According to r2SCAN+rVV10, CoGeTe₃ (space group R-3, #148) has a mean Bader charge (Co) of 0.21 e, a mean Bader charge (Ge) of 0.20 e and a mean Bader charge (Te) of -0.13 e.
According to r2SCAN+rVV10, Ac₂SnI₂ (space group R-3m, #166) has a hole mass (in the ab plane) of 1.1 m_e and a hole mass (along c) of 14 m_e.
According to r2SCAN+rVV10, MnTaTe₄ (space group P-3m1, #164) has an elastic constant (C11) of 86.9 GPa, an elastic constant (C12) of 19.8 GPa, an elastic constant (C13) of 17.6 GPa, an elastic constant (C33) of 29.0 GPa, an elastic constant (C44) of 7.7 GPa and an elastic constant (C14) of -4.3 GPa.
At the r²SCAN level, Ni9Sn2Sb (space group P4/mmm) shows a colour CIELAB (L*) of 83, a colour CIELAB (a*) of 0.00, a colour CIELAB (b*) of 13 and a colour CIELAB (C*) of 13.
According to r²SCAN, ScWRh₆ (space group P4/mmm, #123) has an elastic constant (C11) of 455 GPa, an elastic constant (C12) of 102 GPa, an elastic constant (C13) of 184 GPa, an elastic constant (C33) of 411 GPa, an elastic constant (C44) of 188 GPa and an elastic constant (C66) of 103 GPa.
At the r²SCAN level, full-Heusler Ni₂NbGa shows a shear modulus of 48.8 GPa, a Young's modulus of 136 GPa, a Poisson ratio of 0.39, a density of 8.90 g/cm³, a hydrostatic bulk modulus of 203 GPa and a universal anisotropy index of 4.1.
According to r²SCAN, MgPd2Pt5 (space group I4/mmm) (remark: metallic, and in good metals electrons carry most of the heat) has a bulk over shear modulus of 2.78, a longitudinal sound speed of 4.38 km/s, a transverse sound speed of 2.16 km/s, a mean sound speed of 2.43 km/s, a Debye temperature of 292 K and a minimum lattice thermal conductivity of 0.79 W/(m K).
According to r²SCAN, Ba₇Cu₃H₁₇ (space group P31c, #159) has a volume of 16.6 Å³ per atom.
According to r²SCAN, In₄GaBi (space group Immm, #71) has a volume of 27.4 Å³ per atom.
According to r²SCAN, K4PtO4 (space group I4/m) has a volume of 18.1 Å³ per atom.
According to r²SCAN, Eu₂Mg(BO₃)₂ (space group C2/m, #12) has an effective density of valence states at 300 K of 1e+21 per cm³ and a distance to the next valence band of its spin of 0.00 eV.
At the r²SCAN level, ordered Hf₀.₂₅Zr₀.₇₅Si (space group Pm, #6) shows a permittivity at 633 nm (ε1) of 0.83 and a permittivity at 633 nm (ε2) of 19.
At the r2SCAN+rVV10 level, Sn2Se3S (space group Pmn21) shows an energy above hull of 7 meV/atom, a cohesive energy of 3.47 eV/atom, a density of 5.47 g/cm³ and a formation energy with spin-orbit coupling of -0.451 eV/atom.
At the r2SCAN+U+rVV10 level, TlMnPdCl₆ (space group P1, #1) shows a band centre from the valence band top (filled shells, Pd 4d) of -1.70 eV, an electrons per atom (filled shells, Cl 3p) of 5.4 and a band centre from the valence band top (filled shells, Cl 3p) of -2.68 eV.
At the r2SCAN shifted to the HSE06 gap with spin–orbit coupling level, SrAtF (space group P4/nmm, #129) shows an onset of direct absorption at 1 per μm of 3.45 eV, a theoretical onset above band gap of 0.10 eV, an onset of direct absorption at 10 per μm of 4.30 eV, a direct absorption at 589 nm of 0.00 per μm and an efficiency of an ideal solar cell 0.5 μm thick by direct absorption of 1.5 %.
According to r²SCAN, ZrMo₂Fe₉ (space group R-3m, #166) has a nearest neighbours (Fe–Fe) of 2.38 Å, a nearest neighbours (Mo–Fe) of 2.74 Å and a nearest neighbours (Zr–Fe) of 2.79 Å.